DFT results

Calculations on CaF2-type nickel disilicide with r2SCAN yield a bulk modulus of 163 GPa.
With r2SCAN+DMFT at 600 K with a fixed double counting, we obtain for V$_{12}$FeSi$_{3}$ (Pmmm, no. 47) (double counting: fixed, kelvin: 600) a proportion of states on the magnetic ions at the poorer edge of the DMFT band gap, defined as 0 if the gap is absent or set by a broad band of 0.00 %.
Calculations on Zn$_{3}$BeTe$_{4}$ (P$\bar{4}$3m, no. 215) with AMSET (on r2SCAN's bands) yield a μ$_{e}$ in the photovoltaic cell of 167.3 cm²/Vs and a μ$_{h}$ in the photovoltaic cell of 91.4 cm²/Vs.
Calculations on RuB4 (Pmmn) with the RPA on formation and cohesion (on r2SCAN's orbitals) yield an atomisation energy per atom within the random phase approximation (RPA) of 5.84 eV/atom and a formation energy from exact exchange plus RPA correlation (EXX+RPA) of -0.05 eV/atom.
With PBEsol+DMFT at 600 K with a fixed double counting, paramagnetic, we obtain for V$_{2}$CrCo$_{3}$Ga$_{2}$ (Pn$\bar{3}$m, no. 224) a paramagnetic DMFT band gap of 0.0 eV, a m*/m$_{band}$ (DMFT) of 1.72, a Sommerfeld constant per formula unit calculated within DMFT of 27.6 mJ/(mol K²), a maximum DMFT instantaneous local moment √⟨m_z²⟩ of 2.08 Bohr magnetons and a DMFT long-time local moment along one axis in the paramagnetic state, maximum over sites of 0.53 Bohr magnetons.
Calculations on Rb$_{2}$KSbBr$_{6}$ (Fm$\bar{3}$m, no. 225) with HSE06 yield a theoretical E$_{g}$ (direct) of 3.60 eV.
Calculations on SrZn(CO$_{3}$)$_{2}$ (R$\bar{3}$, no. 148) with r2SCAN yield a bulk modulus of 96 GPa.
With r2SCAN+rVV10, we obtain for ZnGaAlO$_{4}$ (Imma, no. 74) a crystal density of 5.47 g/cm3, a formation energy ΔE$_{cp}$ relative to the most competing phases of 8 meV/atom and an E$_{coh}$ per atom of 5.34 eV/atom.
Experiment gives YN (Fm-3m) a formation enthalpy of -71.5 kcal/mol (fcc, 298 K). With r2SCAN, we obtain for rock-salt YN (Fm-3m) an enthalpy of formation of -1.96 eV/atom.
Calculations on MgPd$_{4}$Au$_{4}$ (I4/mmm, no. 139) (spin-restricted) with r2SCAN yield an average volume per atom of 16.1 Å3/atom.
Calculations on MgWRu$_{2}$ (Fm$\bar{3}$m, no. 225) with r2SCAN yield a bulk modulus of 246 GPa.
With PBEsol, we obtain for GaSnO$_{3}$ (P$\bar{3}$1m, no. 162) a crystal density of 5.33 g/cm3.
With r2SCAN, we obtain for BaSbF$_{5}$ (Pbcm, no. 57) a crystal density of 4.79 g/cm3, a formation energy ΔE$_{cp}$ relative to the most competing phases of -64 meV/atom and an E$_{coh}$ per atom of 4.56 eV/atom.
Measurements on MnB (Pnma) find a band gap of 0 eV (a metal, no gap). Calculations on FeB-type manganese monoboride with r2SCAN+DMFT at 600 K with a fixed double counting, paramagnetic yield a paramagnetic DMFT band gap of 0.0 eV.
Calculations on K3TeCl (Pnma) with r2SCAN+rVV10 yield a crystal density of 2.44 g/cm3, a formation energy ΔE$_{cp}$ relative to the most competing phases of 39 meV/atom and an E$_{coh}$ per atom of 2.92 eV/atom.
Calculations on MoCrAl2B2 (Amm2) with PBEsol yield an enthalpy of formation of -0.42 eV/atom.
With r2SCAN+DMFT at 600 K, paramagnetic, we obtain for CaNbO3 (Pnma) a m*/m$_{band}$ (DMFT) of 1.35, a Sommerfeld constant per formula unit calculated within DMFT of 7.1 mJ/(mol K²), a maximum DMFT instantaneous local moment √⟨m_z²⟩ of 1.48 Bohr magnetons, a DMFT long-time local moment along one axis in the paramagnetic state, maximum over sites of 0.30 Bohr magnetons and a paramagnetic DMFT band gap of 0.0 eV.
Calculations on AgZn$_{2}$AlS$_{4}$ (I$\bar{4}$2m, no. 121) with r2SCAN (remark: the crystal is unstable) yield a S release energy relative to solid S of 0.63 eV per S atom.
Calculations on C$_{6}$H$_{14}$N$_{4}$ (P2$_{1}$/c, no. 14) with HSE06 yield a theoretical bandgap of 5.49 eV.
With diffusion Monte Carlo on cohesion (with LDA's fixed nodes, against r2SCAN), we obtain for SrAl$_{2}$Sb$_{2}$O$_{7}$ (R32, no. 155) a cohesive energy correction ΔE$_{coh}$ from diffusion quantum Monte Carlo of 0.02 eV/atom.
With r2SCAN, we obtain for the (11$\bar{3}$) surface plane of Mn$_{2}$Fe$_{3}$ (C2/c, no. 15) a surface formation energy of 1.85 J m-2.
With r2SCAN, we obtain for Fe$_{5}$Co$_{4}$ (I4/mmm, no. 139) a shear modulus of 110 GPa and a modulus of elasticity in tension of 280 GPa.
With r2SCAN, we obtain for Fe3Ni8 (C2/m) an average volume per atom of 10.9 Å3/atom.
With r2SCAN, we obtain for the (02$\bar{2}$1) surface plane of ordered Hg$_{0.5}$Cd$_{0.5}$Se$_{0.5}$S$_{0.5}$ (R3m, no. 160) a surface formation energy of 0.39 J m-2.
With r2SCAN, we obtain for MnFeB3 (Cmcm) an average volume per atom of 8.2 Å3/atom.
With r2SCAN, we obtain for the (001) surface plane of BaCaCoN$_{2}$ (C2/m, no. 12) a work function φ of 1.70 eV.
With HSE06, we obtain for BaPb2Cl6 (P-31m) a theoretical E$_{g}$ (direct) of 4.58 eV and a theoretical energy gap including spin-orbit interaction of 3.95 eV.
With diffusion Monte Carlo on cohesion (with LDA's fixed nodes, against r2SCAN), we obtain for CsAlO$_{2}$ (caesium aluminate) (Fd$\bar{3}$m, no. 227) a cohesive energy correction ΔE$_{coh}$ from diffusion quantum Monte Carlo of 0.02 eV/atom.
With r2SCAN, we obtain for the (31$\bar{1}$) surface plane of Zr$_{2}$Mo$_{2}$C$_{3}$ (C2/m, no. 12) a surface formation energy of 1.89 J m-2.
With r2SCAN+rVV10, we obtain for Pb$_{4}$SnSe$_{5}$ (R$\bar{3}$m, no. 166) an enthalpy of formation of -0.62 eV/atom.
Calculations on TiCo$_{7}$ (P$\bar{6}$m2, no. 187) with r2SCAN yield a crystal density of 8.59 g/cm3, a formation energy ΔE$_{cp}$ relative to the most competing phases of 108 meV/atom, an E$_{coh}$ per atom of 4.69 eV/atom and a density of states at the Fermi level of 0.89 per eV per atom.
Calculations on the (210) surface plane of CON$_{6}$ (carbonyl azide) (Pnma, no. 62) with r2SCAN+rVV10 yield a surface formation energy of 0.15 J m-2.